PBEsol gives Ga4SbP3 (P63mc) a bulk modulus of 74 GPa.
PET-OMat-S (machine-learned potential) predicts that Ni₃PdRh₃Fe₇ (P4mm) has a bulk modulus of 151 GPa.
PET-MAD-S 1.6 (machine-learned potential) gives LiPbSeF (P4/nmm) a bulk modulus of 48 GPa.
rVV10 predicts that Ti₂Br₅F (Amm2) has a bulk modulus of 16 GPa.
optB88-vdW predicts that SrHOBr (P6₃mc) has a bulk modulus of 38 GPa.
vdW-DF2 predicts that Si3CSe8 (C2) has a bulk modulus of 16 GPa.
PET-OMAD-S (machine-learned potential) predicts that Pb2Sn2HgTe5 (P1) has a bulk modulus of 41 GPa.
r2SCAN gives AlPtMn₆ (Pm3̄) a bulk modulus of 100 GPa.
PBEsol gives RbCsBr₂Cl₄ (R3̄m) a bulk modulus of 13 GPa.
BEEF-vdW gives InCr₃ (Pm3̄n) (remark: doubtful: the cell is unstable against strain in DFT) a bulk modulus of 185 GPa.
SevenNet-l3i5 (machine-learned potential) predicts that NbZrHfSb (I4/mmm) has a bulk modulus of 114 GPa.
MACE-MPA-0 (machine-learned potential) gives AgMo₄GeC₂ (P6̄m2) a bulk modulus of 175 GPa.
SevenNet-0+D3(BJ) (machine-learned potential) predicts that SnNaPO₅ (C2/c) has a bulk modulus of 86 GPa.
MACE-MPA-0 (machine-learned potential) gives FeTa₆P₂ (P6̄2m) a bulk modulus of 235 GPa.
PBEsol predicts that Zr₂Y₂Se₃S₃ (Pm) has a bulk modulus of 37 GPa.
PBEsol predicts that AlCsSe₂ (C2/c) has a bulk modulus of 15 GPa.
PET-OMat-S (machine-learned potential) predicts that Al₂Fe₇ (P3̄m1) has a bulk modulus of 148 GPa.
PET-OMat-S (machine-learned potential) predicts that V5ZnC2 (Immm) has a bulk modulus of 197 GPa.
EAM (force field) gives Ni₃Co (Pmmn) a bulk modulus of 166 GPa.
HISS gives Al₅IrTi₂ (C2/m) a bulk modulus of 147 GPa.
BEEF-vdW gives RuGeO₄ (Cmmm) a bulk modulus of 207 GPa.
PBEsol gives AlInNa₂S₄ (I4̄) (same cell size and shape as Na₂InAlSe₄) a bulk modulus of 17 GPa.
MACE-MPA-0 (machine-learned potential) gives SnPt₂Sc (Cmcm) a bulk modulus of 106 GPa.
PBEsol predicts that Hf3Pb2 (P4/mbm) has a bulk modulus of 112 GPa.